Mg4AuBi2Sb3 (space group No. 6) was studied in PBE, where its shortest distance from Au to its first shell of neighbours equals 2.652 Å and its longest distance from Au to its first shell of neighbours equals 2.767 Å.
Au3PdSn4 (space group P2/m) was studied in PBE, where its shortest distance from Au to its first shell of neighbours equals 2.848 Å and its longest distance from Au to its first shell of neighbours equals 2.976 Å.